[LAK on r2SCAN geometries] amorphous InGaZnO4 with a low mass density of 4.75 g cm⁻³, In atom (bonded to 6 O at 2.08 to 2.64 Å), defect-free, quenched sample 6 (remark: such values missed their lab check, which had only other elements; a learned potential made the glass; the sign means little, as η is near 1): quadrupole coupling C_Q of ¹¹⁵In = -210 MHz